Computed values

We ran r²SCAN, static, by perturbation theory on triclinic Sc₂Li₄Si₂O₉ (P1) and found that its static Kurtz–Perry effective NLO coefficient dKP is 1.84 pm/V and its max. static d_eff (all polarizations parallel) is 2.69 pm/V. We ran r²SCAN+rVV10 on tetragonal VBa₂KO₅ (I4/mcm) and found that its average volume per atom is 17.2 A^3/atom.